Calculated properties

α-cristobalite SiO2 cut along the (101) plane and hydroxylated to 4.9 Q³ Si–OH groups per nm², etch step (*O)SiF3 + COF2(g) → *OCOF + SiF4(g) (COF2 breaking the last Si-O back bond; once the site has reacted with 2 HF), supercell cross-section 1.63 nm² by transition-state theory on HSE06-D3(BJ)//r2SCAN+rVV10 (remark: r2SCAN+rVV10 missed its lab check on barriers) => log10 reaction rate (s⁻¹ per free site, from gas, 1 Torr, 25 °C) -41.0, log10 reaction rate (s⁻¹ per free site, from gas, 1 Torr, 250 °C) -24.1, log10 reaction rate (s⁻¹ per free site, from gas, 1 Torr, 600 °C) -14.8, log10 of the rate constant in s⁻¹ for reaction from the adsorbed state at 25 °C -34.9, log10 of the rate constant in s⁻¹ for reaction from the adsorbed state at 250 °C -16.1, log10 of the rate constant in s⁻¹ for reaction from the adsorbed state at 600 °C -6.1
Si(111), with one H on each top Si atom, etch step (*Si)3Si• + CH3F(g) → (*Si)3SiF + CH3(g) (the dangling bond taking F from CH3F), 1.15 nm² cell by transition-state theory on r2SCAN+rVV10 (remark: this method missed its lab check on barriers; semilocal DFT tends to lower or remove radicals' barriers) => log10 reaction rate (s⁻¹ per free site, from gas, 1 Torr, 25 °C) -5.4, log10 reaction rate (s⁻¹ per free site, from gas, 1 Torr, 250 °C) -1.2, log10 reaction rate (s⁻¹ per free site, from gas, 1 Torr, 600 °C) 1.4, log10 of the rate constant in s⁻¹ for reaction from the adsorbed state at 25 °C 1.5, log10 of the rate constant in s⁻¹ for reaction from the adsorbed state at 250 °C 6.4